harmonic transition-state theory on optB88-vdW//rev-vdW-DF2 gives the reaction NH3* → NH2* + H* on Mo(321) precovered with 9.0 CO per nm² (1.11 nm² cell) (remark: the same calculation in rev-vdW-DF2 missed its lab check on clean surfaces' barriers; the layer has a lower arrangement that the search missed; the search may have missed a lower arrangement of the layer) a log10 of the forward rate constant in s⁻¹ at 200 °C of 0.8, a log10 of the forward rate constant in s⁻¹ at 300 °C of 2.8 and a log10 of the forward rate constant in s⁻¹ at 400 °C of 4.3.
harmonic transition-state theory on rev-vdW-DF2 predicts that the reaction HCOOH* → CHOH* + O* on Rh(211) precovered with 9.4 CO per nm² (1.07 nm² cell) (remark: this method missed its lab check on clean surfaces' barriers; the barrier may be too high, as the path starts above the reactants' lowest state) has a log10 of the forward rate constant in s⁻¹ at 200 °C of -8.5, a log10 of the forward rate constant in s⁻¹ at 300 °C of -5.0, a log10 of the forward rate constant in s⁻¹ at 400 °C of -2.5, a 300 °C reverse rate constant per site at unit coverages, log10(k/s⁻¹) of 4.4 and a log10(reaction probability per collision from the gas) at 300 °C, site blocking by the layer ignored of -15.5.
harmonic transition-state theory on RPBE//rev-vdW-DF2 predicts that the reaction SiH3CH3* → CH3* + SiH3* on Si-terminated CoSi2(111) precovered with 4.0 (Cp) per nm² (cell cross-section 1.49 nm^2) (remark: the layer has a lower arrangement that the search missed; the barrier may be too high, as the path starts above the reactants' lowest state; a structure isn't fully relaxed; the barrier may be too low, as DFT didn't follow the whole path; the reactant is unbound in this method, so this means little) has a log10 of the forward rate constant in s⁻¹ at 200 °C of -18.4, a log10 of the forward rate constant in s⁻¹ at 300 °C of -12.8 and a log10 of the forward rate constant in s⁻¹ at 400 °C of -8.9.
harmonic transition-state theory on r²SCAN+rVV10//rev-vdW-DF2 gives the reaction Ru(C6H6)(tmm)* → Ru(CH2C(CH)CH2)(C6H6)* + H* on Ru(0001) precovered with 3.1 tmm per nm² (1.59 nm² cell, tmm: trimethylenemethane) (remark: the same calculation in rev-vdW-DF2 missed its lab check on clean surfaces' barriers; may be too fast, as any rise to the separated fragments isn't counted) a log10 of the forward rate constant in s⁻¹ at 200 °C of -8.9, a log10 of the forward rate constant in s⁻¹ at 300 °C of -5.2, a log10 of the forward rate constant in s⁻¹ at 400 °C of -2.6 and a log10(reaction probability per collision from the gas) at 300 °C, site blocking by the layer ignored of -16.9.
harmonic transition-state theory on r²SCAN+rVV10//rev-vdW-DF2 gives *CH$_{3}$CHNCH$_{3}$ → *CH$_{3}$CNCH$_{3}$ + *H on Ni$_{2}$Al$_{3}$(10$\bar{1}$1) (Al-terminated) (remark: the same calculation in rev-vdW-DF2 missed its lab check on barriers) a log10 of the forward rate constant in s⁻¹ at 200 °C of 8.6, a log10 of the forward rate constant in s⁻¹ at 300 °C of 9.4, a log10 of the forward rate constant in s⁻¹ at 400 °C of 10.1, a 300 °C reverse rate constant per site at unit coverages, log10(k/s⁻¹) of 8.0 and a reactive sticking coefficient at 300 °C (log10) of 0.0.